Computed values

[r2SCAN ΔSCF] amorphous Ga-Zn oxide (Ga:Zn = 2:1), Ga atom (with a share of the trapped electrons; neighbours O at 1.88, 1.89, 2.17 and 2.28 Å; nearest metal Zn at 2.30 Å; 2.79 Å from the defect) at an O vacancy holding one H (charge -1; as H on metal; the missing O was bonded to 3 Ga; nearest metals Ga at 1.5 Å, Ga at 2.0 Å, Zn at 2.7 Å, Ga at 2.8 Å and Zn at 3.4 Å) (remark: not checked against measurements; a learned potential made the glass; metals trap two of the electrons; without the cell's charged background, about 0.2 eV higher per unit of positive charge): ΔE_B(Ga 2p) with respect to the pristine-film Ga average = -0.96 eV